A Ga atom (bonded to 4 O; 3.50 Å from the defect) at interstitial H (charge -1; as H on metal; nearest metals Ga at 1.6 Å, Ga at 2.9 Å, In at 3.4 Å, In at 3.4 Å and Ga at 3.5 Å) in amorphous In-Ga-O with In:Ga = 1:5 was studied in r2SCAN (remark: not checked against measurements; a learned potential made the glass; usually not the lowest form at this charge; without the cell's charged background, about 0.2 eV higher per unit of positive charge; with the core hole its sign may differ), where its initial-state Ga 1s core-level shift (CLS) from the mean Ga binding energy in the defect-free film equals 0.19 eV and its initial-state chemical shift of the Ga 1s XPS binding energy from the same atom's defect-free value equals 0.05 eV.